Formula, System, Functional, Remark, log10(R_Ru(0001)/R_SiO2) for uptake at 150 °C, log10(R_Ru(0001)/R_SiO2) for uptake at 250 °C
"bare ruthenium(0001) versus amorphous SiO2, OH coverage 4.1 nm⁻²", "initial uptake of bis(2,4-dimethylpentadienyl)ruthenium after the inhibitor (dimethylamino)trimethylsilane (100 Pa; a full layer wherever it stays), precursor partial pressure 10 Pa", transition-state theory on r2SCAN+rVV10 (no better than guessing on published processes), "this method missed its lab check on sticking probabilities; first steps on ideal surfaces, not a film's selectivity; one patch of a glass that a learned potential made; the slab has a lower form; this approach missed its lab check on selectivity; uptake on Ru(0001) may be too high; uptake on SiO2 is rough", 27.9, 22.3